{"compound": "amorphous InGaZnO4 quenched at 3 K/ps", "system": "O atom (of those within 4 Å) whose 1s level changes most at an O vacancy (charge +2)", "method": "LAK ΔSCF on r2SCAN geometries", "remark": "not checked against measurements; a learned potential made the glass; without the cell's charged background, about 0.2 eV higher per unit of positive charge; some sites aren't minima in HSE06; some sites include a lasting rearrangement of the glass", "mean shift in O 1s core-electron binding energy (ΔCEBE) across 28 sites, measured from the oxygen average in the defect-free film [eV]": 0.37, "Eb(O 1s, lowest of 28 sites) − Eb(O 1s, defect-free film mean) [eV]": -0.37, "O 1s chemical shift with respect to the average O 1s binding energy in the defect-free film, highest of 28 sites [eV]": 1.09, "average O 1s BE shift for the 3 sites with 2 In and 2 Ga nearest neighbors (vs. the O mean in the defect-free film) [eV]": 0.48, "mean O 1s core-level binding-energy shift over the 3 sites bonded to 2 In, 1 Ga and 1 Zn (relative to the O mean in the defect-free film) [eV]": 0.31, "mean O 1s core-level binding-energy shift over the 3 sites bonded to 1 In, 2 Ga and 1 Zn (relative to the O mean in the defect-free film) [eV]": 0.75}